Calculated properties

Cr(110) on ZrN(110) (rock salt structure) / r²SCAN+rVV10 / work of separation (WoS) 4.05 J/m2 / Wad (capped at 2γ_metal) 4.05 J/m2 / equilibrium contact angle 73 deg / metal–substrate distance 2.14 Å
Ti3AlC2(0001) on a rhombohedral LaAlO3(0001) substrate / r²SCAN+rVV10 (remark: this method failed a lab check: work of separation) / work of interfacial separation 1.91 J/m2
interface between Mg2Y and 6H-SiC(0001) / r²SCAN with HSE06 band edges (remark: this method failed its lab check) / n-type Schottky barrier 1.93 eV / p-type Schottky barrier 0.98 eV
HfSeS on WSeTe / r²SCAN+rVV10 with HSE06 band edges (remark: unreliable, as it has next to no gap; this method failed a lab check: barrier for holes) / valence band offset of the bottom layer with respect to the top layer 1.350 eV
crystalline OsPt electrode on Al2O3, with 2 interfacial O atoms per nm² / r2SCAN (remark: a learned potential made the glass; this method failed its lab check) / effective work function 5.424 eV
BeGeO3/GaN heterojunction / r2SCAN (remark: a learned potential made the glass) / mass density of the insulator 3.302 g cm⁻³ / high-frequency dielectric constant of the insulator 2.609
Zr3GeO8(001) on a La2O2S(0001) substrate / r²SCAN+rVV10 / work of interfacial separation 1.43 J/m2 / shortest nearest-neighbour distance across the interface 2.16 Å / interface dipole potential 1.58 eV
Bi(0001)/Zr-ended CaZrO3(010) (orthorhombic perovskite type) interface / r²SCAN+rVV10 (remark: this method failed a lab check: a work of adhesion's change between two substrates) / work of separation (WoS) 0.42 J/m2 / Wad (capped at 2γ_metal) 0.42 J/m2 / equilibrium contact angle 70 deg